We ran HSE on monoclinic HgTeO4 (space group P2/c, no. 13) and found that its ε_s is 7.8.
We ran r2SCAN+rVV10 on Cu2Ga2TeS3 (space group C2) and found that its ε_s is 10.9.